formula & symmetry & system & method & remark & conduction-band effective mass [m₀] \\
\hline
Cd$_3$HgS$_2$Se$_2$ & Pmm2 & +1.5% biaxial (100) strain at constant perpendicular cell length & PBE+D3(BJ) & doubtful: the gap is so narrow that the bands may be inverted & 0.04 \\